First-principles data

According to r²SCAN, Sc2ZrAg (Imm2) has an optical dielectric constant (real part, 633 nm) of -2.4 and an imaginary part of the dielectric function at 633 nm of 21. According to r²SCAN, MgInGa (P-62m) has a ΔHf of -0.07 eV per atom. According to r²SCAN, BaCo2P4 (I4/mmm) has a magnetic moment per atom of 0.00 μB per atom. According to r²SCAN, NaEuPt2P2 (P6_3/mmc) has an average QTAIM charge of Na of 0.85 e, an average QTAIM charge of Eu of 1.49 e, an average QTAIM charge of Pt of -0.76 e and an average QTAIM charge of P of -0.41 e. According to r²SCAN, La2Fe (Pnma) has an atomic volume of 28.2 Å3/atom. At the r²SCAN level, Y2MgAu4Al3 (P-4m2) shows a 4d-projected electron count per Y site in the occupied bands of 2.1, a centroid of the occupied Y 4d PDOS (EF = 0) of -2.14 eV, a 5d-projected electron count per Au site in the occupied bands of 9.6, a centroid of the occupied Au 5d PDOS (EF = 0) of -5.44 eV, a 3p-projected electron count per Al site in the occupied bands of 2.7 and a centroid of the occupied Al 3p PDOS (EF = 0) of -3.09 eV. At the r²SCAN level, Sc2MgAu4Zn (R-3m) shows an electronic DOS at the Fermi energy of 0.46 per eV per atom. At the r²SCAN level, YP2 (P21/c) shows an elastic constant C44 of 63.6 GPa, an elastic constant C55 of 66.7 GPa, an elastic constant C66 of 62.7 GPa, an elastic constant C15 of -5.0 GPa, an elastic constant C25 of -5.8 GPa and an elastic constant C35 of 7.0 GPa. According to r2SCAN+rVV10, Sc7IrBr12 (R-3) has an atomic volume of 26.8 Å3/atom. According to r2SCAN+rVV10, C16H12Cl2O2S (P-1) has an average atomic basin volume of carbon from Bader analysis of 10.1 Å^3, an average atomic basin volume of hydrogen from Bader analysis of 6.5 Å^3, an average atomic basin volume of oxygen from Bader analysis of 16.4 Å^3, an average atomic basin volume of sulfur from Bader analysis of 15.1 Å^3 and an average atomic basin volume of chlorine from Bader analysis of 30.0 Å^3. At the r²SCAN level, BaW2O4(PO4)2 (P2_1/c) shows an elastic constant C44 of 37.3 GPa, an elastic constant C55 of 50.0 GPa, an elastic constant C66 of 34.6 GPa, an elastic constant C15 of -12.1 GPa, an elastic constant C25 of 6.3 GPa and an elastic constant C35 of -25.3 GPa. According to r²SCAN, Sc3Hf3FeTe2 (Amm2) has a magnetic moment per atom of 0.15 μB per atom.